First-principles data

## SiO2 on Si(001) under 1.5% biaxial tension, Si atom (bonded to 3 Si at 2.30 to 2.36 Å; 0.0 Å from the defect's centre; 0.9 Å into the Si from the interface) at a Si dangling bond (backed by three Si, a centre of the Pb family) (charge 0; spin moment 1 μB; 0.9 Å into the Si from the interface) in a stack
HSE06 hybrid DFT results
remark: one small model of the interface
IAO partial charge on Si in the ground state: -0.08 e

## HfO₂/SiO₂ (La-doped) on Si(001), Si atom (bonded to 3 Si at 2.31 to 2.43 Å; 0.0 Å from the defect's centre; 0.9 Å into the Si from the Si/SiO2 interface at the channel's lower face) at a Si dangling bond (backed by three Si) (charge +1; 0.9 Å into the Si from the Si/SiO2 interface at the channel's lower face) in a stack
HSE06 hybrid DFT results
remark: one small model of the interface
IAO partial charge on Si in the ground state: 0.22 e

## SiO₂/Si₀.₇₅Ge₀.₂₅(001) strained to Si, Si atom (bonded to 1 F at 1.58 Å and 3 O at 1.58 to 1.62 Å; bonded to the added F; 4.4 Å into the amorphous SiO2 from the interface) at an O vacancy with added F (charge 0; spin moment 1 μB; 3.8 Å into the amorphous SiO2 from the interface) in a stack
HSE06 hybrid DFT results
remark: one small model of the interface; the alloy is an ordered stand-in
IAO partial charge on Si in the ground state: 1.90 e

## monoclinic ZrO₂(001) slab supported on non-crystalline SiO₂, Si atom (bonded to 4 O at 1.62 to 1.66 Å; 0.6 Å into the amorphous SiO2 from the interface) in a stack
HSE06 hybrid DFT results
remark: one small model of the interface
IAO partial charge on Si in the ground state: 1.75 e